2H-TaS2, 2D sheet, 3-layer / PBE / calculated band-gap energy 0.00 eV
monoclinic WMoO6 (#6), 2D sheet, 1-layer slab / PBE (remark: doubtful) / ionization potential 8.15 eV
anatase-type ZrO2(001) surface, 13.5 Å thick / SCAN / electron affinity (EA) 2.61 eV; vs measured: ZrO2 (phase not stated): electron affinity 2.5 eV
rhombohedral InBP2(11-20) surface (#160), 7.4 Å thick / PBE / ionization potential 4.99 eV
rhombohedral YAlN2(11-20) surface (#160), 6.8 Å thick / PBE / ionization potential 3.52 eV
IrNiGaBi (Pmn21), (100) surface, 5.9 Å film / PBEsol / workfunction 4.57 eV
orthorhombic BAl2As2Sb (#44) / TPSS (remark: doubtful: it includes the strain energy of another functional's geometry) / ΔE_f -0.11 eV per atom
RbNa2BO3 (Pmmn) / TASK / calculated largest gap near E_F 6.065 eV / calculated HOMO-LUMO gap 6.065 eV
rhombohedral Pb4SnSeTe4 (#160) / PET-OMAD-S (machine-learned potential) / lowest optical phonon frequency at Γ (imaginary shown as negative) 30.93 cm⁻¹
triclinic Na2AgBi3S6 (#2), neutral bismuth vacancy (site 1 of 2), calculated in a cell of 24 atoms / r2SCAN / highest spin moment of any atom 0.182 μB
orthorhombic GeSiO4(110) surface (#20), 15.2 Å thick / vdW-DF-cx / electron affinity (EA) 4.18 eV
W2Se3Te (Cm), Ta substituting for W (site 1 of 3), 1 in 8 / PBE (remark: doubtful: it includes the strain energy of another functional's geometry) / substitutional energy -0.95 eV
NbSi2C3 (I-4m2) / PBE (remark: doubtful) / density of states N(E) averaged over approximately E_F ± 0.4 eV 0.392 states/eV per atom
In3Ga3As2P4 (Cm) / GFN1-xTB (tight binding) / bulk elastic modulus 67 GPa
monoclinic SnSiGe4N8 (#12) / LDA / ΔE_f -0.46 eV per atom
trigonal Ga2TeSe (#156), 2D sheet, 1-layer slab / r2SCAN (remark: doubtful) / electron affinity (EA) 3.64 eV